DFT-r2SCAN run on Sc2InAlN4 (space group Cm), Hf(Sc) defect (site 1 of 2), 12.5% Hf finished: lattice constant a = 10.46 Å, lattice constant b = 3.143 Å, lattice constant c = 5.446 Å, mean distance from the doped site to its 6 nearest neighbours = 2.218 Å, change in volume per atom = 0.187 %
DFT-PBE run on InAlPSb (space group P3m1) finished: lattice constant a = 4.301 Å, lattice constant c = 7.050 Å
DFT-PBEsol run on Zr2TiN3 (space group P-3m1) finished: lattice constant a = 3.149 Å, lattice constant c = 7.680 Å
DFT-PBE run on PbAs2O6 (space group P-31m) finished: lattice constant a = 4.976 Å, lattice constant c = 5.561 Å, density = 6.309 g/cm³, mean distance to the nearest neighbour = 1.952 Å, mean distance from As to its 6 nearest neighbours = 1.873 Å [expt.: a = 4.87, c = 5.49 Å (PbSb2O6 type), density 6.42 g/cm³ (288 K)]
DFT-r2SCAN run on AlCu (space group P4/mmm) finished: lattice constant a = 2.839 Å, lattice constant c = 3.223 Å
DFT-r2SCAN run on A15 Nb3Ga (space group Pm-3n), Al substituting for Ga, 25% Al finished: lattice constant a = 5.163 Å, mean distance from the doped site to its 12 nearest neighbours = 2.886 Å, change in volume per atom = 0.153 %
DFT-PBEsol run on InAlBN3 (space group Cm) finished: lattice constant a = 12.56 Å, lattice constant b = 2.918 Å, lattice constant c = 7.832 Å
PBE+D3(BJ) run on WMoS3Se (space group P3m1), Ta substituting for W (site 1 of 2), 1 in 6 finished: lattice constant a = 3.196 Å, lattice constant c = 24.41 Å, mean distance from the doped site to its 6 nearest neighbours = 2.494 Å, change in volume per atom = 0.508 %
DFT-PBE run on VTaC2 (space group R-3m), Ti(Ta) defect, 1 in 7 finished: lattice constant a = 3.067 Å, lattice constant c = 14.88 Å, mean distance from the doped site to its 6 nearest neighbours = 2.177 Å, change in volume per atom = -0.821 %
DFT-PBEsol run on InGaSb2 (space group P3m1) finished: lattice constant a = 4.444 Å, lattice constant c = 7.337 Å, density = 5.665 g/cm³, mean distance to the nearest neighbour = 2.694 Å, shortest distance between two atoms = 2.655 Å
DFT-PBEsol run on CoNi3Si8 (space group Pmmm) finished: lattice constant a = 3.794 Å, lattice constant b = 5.341 Å, lattice constant c = 7.584 Å
DFT-PBEsol run on Ga3Al3P2As4 (space group P3m1), Pb substituting for Ga (site 3 of 3), 1 in 9 finished: lattice constant a = 3.996 Å, lattice constant c = 19.49 Å, mean distance from the doped site to its 4 nearest neighbours = 2.712 Å, change in volume per atom = 2.386 %
PBE+D3(BJ) run on HfSSe (space group P3m1) finished: lattice constant a = 3.664 Å, lattice constant c = 23.66 Å
PBE+D3(BJ) run on TiSnS3Se (space group P3m1), As(S) defect (site 1 of 3), 8.33% As finished: lattice constant a = 3.587 Å, lattice constant c = 11.20 Å, mean distance from the doped site to its 3 nearest neighbours = 2.605 Å, change in volume per atom = -1.463 %
DFT-r2SCAN run on Nb4CN (space group P2_1/m) finished: lattice constant a = 4.919 Å, lattice constant b = 3.127 Å, lattice constant c = 10.84 Å, density = 7.917 g/cm³, mean distance to the nearest neighbour = 2.177 Å, β of the conventional cell = 90.09 °
DFT-PBE run on LaC2, (110) film, about 14 Å thick finished: lattice constant a = 5.588 Å, lattice constant b = 6.575 Å, mean distance to the nearest neighbour = 1.744 Å, height between the outermost atoms = 11.24 Å